Simulation summary

Within HSE06 on r2SCAN geometries, an In atom (bonded to 6 O; 3.47 Å from the defect) at interstitial H (charge -1; as H on metal; nearest metals Zn at 1.6 Å, Zn at 1.7 Å, Ga at 2.7 Å, In at 2.9 Å and In at 3.3 Å) in amorphous InGaZnO4 (cooled at 3 K/ps) (remark: such values missed their lab check, which had only other elements; a learned potential made the glass; usually not the lowest form at this charge) is found to have a ¹¹⁵In quadrupole coupling C_Q (eQV_zz/h) of -294 MHz.